Computed values

Cu6ZnSn (space group P21/m) by DFT (r2SCAN) -> magnetic moment per atom 0.00 μ_B/atom
Sr2NiGa5Si (space group Pma2) by DFT (r2SCAN) -> magnetic moment per atom 0.00 μ_B/atom